Simulation summary

crystal, space group, case, method, magnetic moment [μB/atom]
rhombohedral Fe₃AsO₇, No. 160, FM, GGA-PBE, 1.36
Ag2Cr3NbO8, R-3m, -, PBE+U, 0.64